compound, space group, theory, remark, result
cubic V8C7, "P4332, #212", rev-vdW-DF2, not checked against measurements, G_f at 200 °C (harmonic phonon calculation) -0.602 eV/atom; G_f at 300 °C (harmonic phonon calculation) -0.597 eV/atom; G_f at 400 °C (harmonic phonon calculation) -0.591 eV/atom
tetragonal hafnium dihydride, -, optB88-vdW//rev-vdW-DF2, not checked against measurements, harmonic ΔG of formation from Hf(s) + H2(g) at 200 °C and 1 bar H2 -0.246 eV/atom; harmonic ΔG of formation from Hf(s) + H2(g) at 300 °C and 1 bar H2 -0.197 eV/atom; harmonic ΔG of formation from Hf(s) + H2(g) at 400 °C and 1 bar H2 -0.147 eV/atom
hexagonal Co3Si, "P63/mmc, #194", r2SCAN+rVV10//rev-vdW-DF2, not checked against measurements, G_f at 200 °C (harmonic phonon calculation) -0.171 eV/atom; G_f at 300 °C (harmonic phonon calculation) -0.170 eV/atom; G_f at 400 °C (harmonic phonon calculation) -0.170 eV/atom
Ta5N6, P63/mcm, RPBE//rev-vdW-DF2, not checked against measurements, harmonic ΔG of formation from Ta(s) + N2(g) at 200 °C and 1 bar N2 -0.676 eV/atom; harmonic ΔG of formation from Ta(s) + N2(g) at 300 °C and 1 bar N2 -0.623 eV/atom; harmonic ΔG of formation from Ta(s) + N2(g) at 400 °C and 1 bar N2 -0.571 eV/atom
monoclinic tantalum tetrachloride, "C2/m, #12", optB88-vdW//rev-vdW-DF2, not checked against measurements, harmonic ΔG of formation from Ta(s) + Cl2(g) at 200 °C and 1 bar Cl2 -1.237 eV/atom; harmonic ΔG of formation from Ta(s) + Cl2(g) at 300 °C and 1 bar Cl2 -1.173 eV/atom; harmonic ΔG of formation from Ta(s) + Cl2(g) at 400 °C and 1 bar Cl2 -1.110 eV/atom
monoclinic ZrO2, P21/c, rev-vdW-DF2, not checked against measurements, harmonic ΔG of formation from Zr(s) + O2(g) at 200 °C and 1 bar O2 -3.298 eV/atom; harmonic ΔG of formation from Zr(s) + O2(g) at 300 °C and 1 bar O2 -3.233 eV/atom; harmonic ΔG of formation from Zr(s) + O2(g) at 400 °C and 1 bar O2 -3.170 eV/atom
B82-AlZr2, "P63/mmc, #194", optB88-vdW//rev-vdW-DF2, not checked against measurements, G_f at 200 °C (harmonic phonon calculation) -0.345 eV/atom; G_f at 300 °C (harmonic phonon calculation) -0.341 eV/atom; G_f at 400 °C (harmonic phonon calculation) -0.336 eV/atom
L12 ZnPt3, "Pm-3m, #221", RPBE//rev-vdW-DF2, not checked against measurements, G_f at 200 °C (harmonic phonon calculation) -0.313 eV/atom; G_f at 300 °C (harmonic phonon calculation) -0.312 eV/atom; G_f at 400 °C (harmonic phonon calculation) -0.311 eV/atom
D022 niobium trialuminide, -, r2SCAN+rVV10//rev-vdW-DF2, not checked against measurements, G_f at 200 °C (harmonic phonon calculation) -0.441 eV/atom; G_f at 300 °C (harmonic phonon calculation) -0.433 eV/atom; G_f at 400 °C (harmonic phonon calculation) -0.425 eV/atom
D011 nickel trialuminide, -, RPBE//rev-vdW-DF2, not checked against measurements, G_f at 200 °C (harmonic phonon calculation) -0.382 eV/atom; G_f at 300 °C (harmonic phonon calculation) -0.379 eV/atom; G_f at 400 °C (harmonic phonon calculation) -0.376 eV/atom
"cubic platinum(II,IV) oxide", "Pm-3n, #223", r2SCAN+rVV10//rev-vdW-DF2, not checked against measurements; open d shells are described poorly without a U, harmonic ΔG of formation from Pt(s) + O2(g) at 200 °C and 1 bar O2 -0.311 eV/atom; harmonic ΔG of formation from Pt(s) + O2(g) at 300 °C and 1 bar O2 -0.258 eV/atom; harmonic ΔG of formation from Pt(s) + O2(g) at 400 °C and 1 bar O2 -0.205 eV/atom
CrB-type nickel monoboride, -, rev-vdW-DF2, not checked against measurements, G_f at 200 °C (harmonic phonon calculation) -0.257 eV/atom; G_f at 300 °C (harmonic phonon calculation) -0.260 eV/atom; G_f at 400 °C (harmonic phonon calculation) -0.262 eV/atom